Nb-Pd compound Nb2Pd (space group P4/nmm), Li_Pd center, site fraction 1/8
functional: hybrid DFT (HSE06)
density of states within about 0.4 eV of the Fermi level: 0.650 states/eV per atom